In₄GeS₃ (I4/mmm) by HSE06 => calculated band gap 0.0 eV
RbLiZnS2 (I-4m2) by PBEsol => lattice constant a 3.951 Å, lattice constant c 13.42 Å, density 3.518 g/cm³, mean distance to the nearest neighbour 2.595 Å